When Nb2WSeS5 (Cm) is calculated with rVV10, the E_form is -0.9 eV atom⁻¹.